Simulation summary

Q: What does hybrid DFT (HSE06) give for Mo incorporated on the Si sublattice (Mo_Si) in 4H-SiC (4H polytype, charge -1, spin 3/2, on the quasi-cubic site of Si, about Cs symmetry, nucleus: Si with 4 C at 1.85 to 1.92 Å, 3.12 Å from the atom with the most spin) (remark: the isotropic part lacks core polarization)?
A: The smallest-magnitude principal value of the ²⁹Si hyperfine tensor is -14.9 MHz, the ²⁹Si A-tensor principal component of second-largest magnitude is -15.7 MHz and the silicon-29 hyperfine interaction along the principal axis of strongest coupling is -17.5 MHz.

Task: estimate the hybrid DFT (HSE06) result for Mg at an interstitial site (Mg_i) in diamond cubic Si (charge +1, spin 1/2, about Td symmetry, nucleus: Si with 4 Si at 2.34 to 2.35 Å, 4.84 Å from the atom with the most spin, mean of 4 alike) (remark: probably depends on the cell's size; sensitive to the k-mesh; the isotropic part lacks core polarization).
Answer: smallest-magnitude principal value of the ²⁹Si hyperfine tensor -60.3 MHz, ²⁹Si A-tensor principal component of second-largest magnitude -60.3 MHz and silicon-29 hyperfine interaction along the principal axis of strongest coupling -66.8 MHz